Calculated properties

bare ruthenium(0001), reaction Hf(NMe2)4 → C8H23HfN4* + H* (by C-H scission; Hf(NMe2)4 = tetrakis(dimethylamido)hafnium) at a full inhibitor layer of methoxytrimethylsilane (bound by SiMe3(OMe) → SiC4H11O* + ½ H2; 2.5 per nm²), lateral cell area: 1.57 nm²; rev-vdW-DF2//r2SCAN+rVV10 (remark: not checked against measurements); transition-state energy (relative to the separated reactants): 0.47 eV; activation barrier (from the adsorbed state): 1.07 eV; shift of the transition-state energy by the inhibitor (inhibited less uninhibited surface, each at its best site): 3.31 eV; reaction energy (from the separated reactants to the adsorbed products): -0.02 eV
Mn3 cluster on Cu(111), most favorable lying-down configuration; r2SCAN+rVV10; shortest Mn-Mn distance within the cluster: 2.74 Å; shortest distance to a surface Cu atom: 2.46 Å; net Bader charge on the cluster: 1.26 e; net Hirshfeld spin moment on the cluster: 4.6 μB; adhesion energy against the free cluster frozen in this shape (positive if bound): 6.51 eV
F_Si defect 5.0 Å beneath the Ni/Si-terminated (010) surface of NiSi, axes chosen so that b < a < c; rev-vdW-DF2 (remark: this method missed its lab check on pure metals); substitution energy (F taken from gaseous HF minus ½ H2, Si returned to solid Si): 2.71 eV
InGaZnO4 in the amorphous state, O atom (bonded to 1 In, 1 Ga and 1 Zn; 4.00 Å from the defect) at interstitial H (charge -1; as a hydroxyl; nearest metals Ga at 2.4 Å, Zn at 2.6 Å, In at 2.8 Å, Ga at 3.1 Å and Zn at 3.3 Å); HSE06 on r2SCAN geometries (remark: such values missed their lab check; a learned potential made the glass; metals trap two of the electrons, and in HSE06 such forms are almost never as stable as charge +1; includes a lasting rearrangement of the glass); quadrupole coupling C_Q of ¹⁷O: 4.76 MHz
α-cristobalite SiO2(101) with 4.9 single silanols per nm², Hf atom (in C8H21HfN2O; bonded to O and 2 N, and to 2 O of the surface) of the adsorbed product of the step O-Hf(NEt2)3* + H2O → O-Hf(NEt2)2(OH)* + HNEt2 (earlier: Hf(NEt2)4 binds at O-H and loses NEt2 as HNEt2), coverage 0.61 per nm²; r2SCAN on r2SCAN+rVV10 geometries (remark: the product may have lower forms); Bader charge of Hf (ground state): 2.48 e; Bader charge of Hf (with the core hole, counting its charge): 2.53 e; adsorbate's gain of Bader electrons with the core hole (which overstates the charge transfer): 0.21
conversion of H2O2 and GeHF2(GeH3) to H2O and GeF2(OH)(GeH3) in an aqueous medium, 1 M undissociated species in pure water, implicit solvent only; PBE0-D3(BJ)/SMD//B3LYP-D4 (remark: checked against only a few measurements); Gibbs energy of reaction at 25 °C: -381.1 kJ/mol
Al–F bond scission of AlF* to Al* + F* over Mo(110); harmonic transition-state theory on RPBE//rev-vdW-DF2; log10 of the forward rate constant in s⁻¹ (200 °C): -2.4; log10 of the forward rate constant in s⁻¹ (300 °C): 0.2; log10 of the forward rate constant in s⁻¹ (400 °C): 2.0; log10 of the backward rate constant in s⁻¹ (300 °C, per site at unit coverages): 9.1; log10 of the reaction probability per collision from the gas (300 °C): 0.0
adsorbate-free α-Al2O3(0001), ordered monolayer of the carboxylic acid C19H38O2 (R-COOH → RCOO* + H*, R = octadecyl, H* on a surface anion); BEEF-vdW on rev-vdW-DF2 geometries (remark: not checked against measurements; a small difference, which magnifies errors); reaction energy per added molecule (on going from 3.41 to 5.11 per nm², negative if favourable): -2.1 eV
bixbyite In2O3 (Ia-3), S on O's site; HSE06 (remark: an unsure finite-size correction; the host's gap may be too narrow); transition level above valence band (+6/+4): 0.91 eV; transition level below conduction band (+6/+4): 1.70 eV
ZrIr (Cmcm); LAK (remark: not checked against measurements); ballistic conductance per area (across the (111) plane): 0.546 ×10¹⁵ S/m²; ballistic conductance per area (mean over all planes): 0.428 ×10¹⁵ S/m²
β-Si3N4(0001) slab carrying 6.0 OH and 6.0 NH surface groups per nm², reaction N-H* + Hf(NMe2)4 → N-Hf(NMe2)3* + HNMe2 (Hf(NMe2)4 = tetrakis(dimethylamido)hafnium) at a full inhibitor layer of (dimethylamino)trimethylsilane (bound by SiMe3(NMe2) + H* → SiC3H9* + C2H7N; 2.0 per nm²), less one molecule per cell,, at a gas pressure of 10 Pa, in a 1.50 nm² simulation cell; transition-state theory on HSE06-D3(BJ)//r2SCAN+rVV10 (remark: not checked against measurements; an unconfirmed saddle; other bonds change too; the slab has a lower form; with estimated vibrations); log10 of the net rate per site in s⁻¹, ignoring competing reactions (150 °C): -4.2; log10 of the net rate per site in s⁻¹, ignoring competing reactions (250 °C): -3.8; log10 of the net rate per site in s⁻¹, ignoring competing reactions (350 °C): -3.6
an isolated pair of neutral Ca and Br atoms, lowest electronic state found, the interaction energy over the bare nuclei's repulsion; scalar-relativistic r2SCAN (remark: not checked against measurements); screening function (2 Å apart): -0.000253; screening function (2.2 Å apart): -0.000715